Calculated properties

Task: estimate the HSE06 ΔSCF on r2SCAN+rVV10 geometries result for a surface Al atom (bonded to 4 O, and to O of the adsorbate; 1.6 Å below the adsorbate-free surface's top heavy atom) beside intact adsorbed EtOH on hydroxylated α-Al2O3(0001), with 5.1 terminal OH and 5.1 bridging OH per nm² (coverage 0.73 per nm²) (remark: a bond of the surface opens).
Answer: core-level Al 2p3/2 binding-energy shift (relative to the substrate's own line) 0.79 eV

Task: estimate the PBEsol ΔSCF on r2SCAN+rVV10 geometries result for a surface Al atom (bonded to 3 N, and to N of the adsorbate; level with the adsorbate-free surface's top heavy atom) beside reacted SiMe3(NHSiMe3) (split into C5H16NSi2 (on Al and N) and CH3 (on Al)) on clean AlN(10-10) (areal coverage of 0.59 per square nanometer) (remark: its lab check passed, but had no case like this; other products may be lower).
Answer: core-level Al 2p3/2 binding-energy shift (relative to the substrate's own line) 0.28 eV